La<sub>3</sub>Ti<sub>2</sub>N<sub>6</sub> (I4/mmm, no. 139) by DFT (r2SCAN) => magnetic moment 0.0 μB per atom